First-principles data

Crystal & Symmetry & Case & Theory & Result & experiment \\
\hline
orthorhombic Na$_{2}$S$_{2}$ (sodium disulphide) & Immm & - & r2SCAN meta-GGA & ΔH$_{f}$ -0.96 eV per atom & NaS (P-62m): formation enthalpy -48.1 kcal/mol (298 K) \\
rhombohedral Pb$_{3}$CdI$_{8}$ (lead cadmium iodide) & R$\bar{3}$m & - & r2SCAN+rVV10 & static dielectric constant 14.3 & - \\
tetragonal K$_{2}$ZnSn$_{2}$Se$_{6}$ (potassium zinc tin selenide) & P4/ncc & - & r2SCAN+rVV10 & electron large-polaron effective mass 0.692 m₀; effective mass of the large hole polaron 1.498 m₀; Fröhlich α$_{e}$ 1.29; electron Fröhlich polaron binding energy E$_{pol}$ 28.6 meV; Fröhlich α$_{h}$ 1.85; hole Fröhlich polaron binding energy E$_{pol}$ 41.2 meV & - \\
Na2MgSiS4 & C2 & - & HSE06 hybrid DFT & computed VBM–CBM gap 4.51 eV & - \\
Al2LiTc & Fm-3m & - & r2SCAN meta-GGA & ΔH$_{f}$ -0.28 eV per atom & - \\
hexagonal ZrTiCl$_{4}$ (zirconium titanium chloride) & P$\bar{6}$m2 & - & r2SCAN+D4 & V/N 21.0 Å^3/atom & - \\
cubic SnO (tin(II) oxide) & P2$_{1}$3 & - & r2SCAN with independent particles and optB86b-vdW's gap & independent-particle electronic dielectric constant 7.76; polarization-dependent absorption edge shift 0.00 eV & - \\
hexagonal Ba$_{2}$NiTiO$_{5}$ (barium nickel titanium oxide) & P6$_{3}$/mmc & - & r2SCAN+rVV10 & ΔH$_{f}$ -2.73 eV per atom & - \\
RbH2IBr2 & Cm & gap: HSE06, wavelength: 589, thickness: 500 & PBE with spin-orbit coupling, by independent particles and with the shift to HSE06's gap, at long wavelengths & zero-frequency IPA refractive index n(0) including spin–orbit interaction 1.78; static birefringence Δn (IPA, with SOC) 0.264 & - \\
rhombohedral Bi$_{2}$MgI$_{2}$ (bismuth magnesium iodide) & R$\bar{3}$m & - & HSE06 with spin-orbit coupling & HSE06+SOC band gap 0.47 eV; topological bandgap E$_{g}$,topo (HSE06) 0.47 eV & - \\
rhombohedral CaCdF$_{4}$ (calcium cadmium fluoride) & R$\bar{3}$m & - & r2SCAN meta-GGA & density 4.78 g/cm³; E$_{hull}$ (compound itself excluded from the hull) 1 meV/atom; atomization energy per atom 4.48 eV per atom & - \\
cubic Na$_{2}$TlBi intermetallic & Fm$\bar{3}$m & - & r2SCAN+rVV10 & magnetic moment per atom 0.00 μB/atom & - \\